Computed values

Si(001)-(2×1) with all other surface sites capped by H, reaction SnCl4(g) → SnCl3* + Cl* (dissociative adsorption) at the two atoms of one dimer (bare Ge and bare Ge), surface supercell of 2.36 nm²; r²SCAN+rVV10; product-state bond length of the newly formed Sn–Ge bond: 2.61 Å; product-state bond length of the newly formed Cl–Ge bond: 2.18 Å